DFT results

1. monoclinic GeSnSTe (P2/m, no. 10): PET-OMAD-S (machine-learned potential) lowest optical phonon frequency at Γ (imaginary shown as negative) -118.3 cm⁻¹
2. tetragonal In4YLa3 (P4/mmm, no. 123), +4.5% axial strain in the [100] direction: hybrid DFT (HSE06) theoretical electronic band gap 0.00 eV
3. triclinic C36H22Br3N10 (P-1, no. 2): r2SCAN+D3(BJ) lowest optical phonon frequency at Γ (imaginary shown as negative) 29.03 cm⁻¹
4. orthorhombic Sc8Te3Se (Amm2, no. 38): MACE-MPA-0 (machine-learned potential) formation energy -0.82 eV/atom
5. PdIn3Bi3 (I4mm): DFT-PBEsol calculated density 10.01 g/cm³, average distance from each atom to its closest neighbor 3.114 Å, a-axis length 3.292 Å, c lattice constant 32.99 Å, Pd-site bond length averaged over the 12 nearest neighbours 3.027 Å
6. orthorhombic Ru2CeBP (Cmcm, no. 63): DFT-PBEsol density of electronic states g(E) within roughly 0.2 eV on either side of the Fermi level 1.055 states/eV per atom, Hill-averaged shear modulus GH 69.86 GPa, Hill-averaged Young's modulus 187.6 GPa, ν_VRH 0.343, longitudinal sound velocity vl (polycrystalline) 5.867 km/s, transverse elastic wave velocity in the polycrystal 2.870 km/s
7. rhombohedral MgCa3C4N8 (R-3m, no. 166): DFT (LDA) theoretical minimum direct band gap 3.700 eV
8. tetragonal Pd2GdP2 (I4/mmm, no. 139), at the lattice parameters of GdNi2P2: DFT (r2SCAN) density of electronic states g(E) within roughly 0.2 eV on either side of the Fermi level 0.236 states/eV per atom, electron spin polarization in an energy window around EF 0.22 %, maximum local spin moment 6.763 μB